ionizing collision of an electron with a free IrO(OH) molecule producing Ir(OH) + O⁺ + 2e / CCSD(T)//ωB97X-D3(BJ) (remark: not checked against measurements; some of this molecule's thresholds have a large triples correction; includes a large, rough spin-orbit shift) / minimum energy thermochemically required for the reaction at 0 K: 19.56 eV
gas-phase dissociative ionization e⁻ + SiMe2I2 → SiMeI2 + CH3⁺ + 2 e⁻ / ωB97M-V//ωB97X-D3(BJ) (remark: not checked against measurements) / minimum energy thermochemically required for the reaction at 0 K: 13.59 eV
gas-phase dissociative ionization e⁻ + HfH(iPr)3 → HfH(iPr)2⁺ (rearranged) + iPr + 2 e⁻ / PBE0-D3(BJ)//ωB97X-D3(BJ) (remark: not checked against measurements) / minimum energy thermochemically required for the reaction at 0 K: 8.35 eV
gas-phase dissociative electron attachment e⁻ + In(NHMe) → In + NHMe⁻ / B2GP-PLYP-D3(BJ)//ωB97X-D3(BJ) (remark: not checked against measurements) / minimum energy thermochemically required for the reaction at 0 K: 2.39 eV